When Mg2ZnTeO6 in P-1 is calculated with PBE0, the magnetization M is 0.00 μB per atom.
We ran r²SCAN on Cs2K7O3I3 in P4/mmm (remark: without LO-TO splitting) and found that its top zone-centre optical mode is 309 1/cm.
We ran r²SCAN+D4 on PNCl2 in P3121 and found that its calculated minimum vertical gap between the valence and conduction bands is 4.76 eV.
We ran PBE on L12 Pt3Y (compare: elements) and found that its PBE band gap is 0.00 eV.